Calculated properties

Crystal; Symmetry; Case; Theory; Remark; Total magnetic moment per cell [μ_B]; Maximum site-projected spin moment [μ_B]
NaLaC2O6; Pmc21; B substituting for C (site 1 of 2), 1 in 8; GGA-PBEsol; doubtful: the moment doesn't fit the electron count, so bands are partly filled on this k-mesh; 0.521; 0.051